Calculated properties

We ran optB88-vdW on the (110) surface of CsAuC2 (P4/mmm) (13.4 Å film) (remark: doubtful: it includes the strain energy of another functional's geometry) and found that its surface energy σ is 0.2 J/m2.